Calculated properties

tetragonal Ti<sub>4</sub>AuTl<sub>3</sub> (P4/mmm) / HSE06 (remark: doubtful: it includes the strain energy of another functional's geometry) / E<sub>form</sub>: -0.01 eV/atom
tetragonal AgPt<sub>4</sub>Zn<sub>3</sub> (I4/mmm) / MACE-MPA-0 (machine-learned potential) / E<sub>form</sub>: -0.42 eV/atom
monoclinic CuMoO<sub>4</sub> (C2/c) / vdW-DF (remark: doubtful: it includes the strain energy of another functional's geometry) / E<sub>form</sub>: -1.66 eV/atom; vs experimental value: CuMoO4 (P-1): formation enthalpy -226.6 kcal/mol
rhombohedral CaIn<sub>2</sub>SnO<sub>6</sub> (R-3) / LDA (remark: doubtful: it includes the strain energy of another functional's geometry) / E<sub>form</sub>: -2.31 eV/atom
hexagonal Mg<sub>3</sub>S<sub>2</sub>Se (P6<sub>3</sub>mc) / r2SCAN / E<sub>form</sub>: -1.59 eV/atom
SnSiO4 (Cmmm) / PBEsol / E<sub>form</sub>: -2.17 eV/atom
orthorhombic MnFe<sub>3</sub>PdNi<sub>3</sub> (Imm2) / MACE-MPA-0 (machine-learned potential) / E<sub>form</sub>: -0.03 eV/atom
AlInSe3 (R3m) / PET-OMAD-S+D3(BJ) (machine-learned potential) / E<sub>form</sub>: -0.61 eV/atom
tetragonal Hf<sub>5</sub>As<sub>4</sub> (I4/m) / r2SCAN / E<sub>form</sub>: -0.90 eV/atom
tetragonal CoNb<sub>2</sub>O<sub>6</sub> (P4<sub>2</sub>/mnm) / PBEsol / E<sub>form</sub>: -2.25 eV/atom
tetragonal NpCr<sub>2</sub>Ge<sub>2</sub> (I4/mmm) / rMS-RPBEl / E<sub>form</sub>: -0.03 eV/atom
tetragonal Ni<sub>2</sub>FeCo (I-4m2) / PBEsol / E<sub>form</sub>: -0.02 eV/atom